{"formula": "MoNiAs", "sg": "P-62m", "case": "(10-10) face, 15.5 Å thick film", "xc": "hybrid DFT (HSE06)", "remark": "doubtful: it includes the strain energy of another functional's geometry", "E_surf [J/m^2]": 1.94}